Computed values

Formula & Space group & System & Method & Remark & Average rate of phonon scattering by defects at 2 THz from bond-stiffness changes alone [ns⁻¹] & Average rate of phonon scattering by defects at 3 THz from bond-stiffness changes alone [ns⁻¹] & Average rate of phonon scattering by defects at 4 THz from bond-stiffness changes alone [ns⁻¹] & Average rate of phonon scattering by defects at 6 THz from bond-stiffness changes alone [ns⁻¹] & Average rate of phonon scattering by defects at 8 THz from bond-stiffness changes alone [ns⁻¹] & Average rate of phonon scattering by defects at 12 THz from bond-stiffness changes alone [ns⁻¹] \\
\hline
4H-SiC & P63mc, No. 186 & Se-on-C substitution (Se(C)), 4H polytype, hexagonal (h) C site, neutral, 1e20 defects/cm³ & PBEsol (partly with r2SCAN force constants) + T-matrix and Boltzmann transport & the same calculation in r2SCAN missed its lab check; from a small supercell, whose images affect the defect strongly & 0.19 & 1.1 & 4.8 & 87 & 120 & 92 \\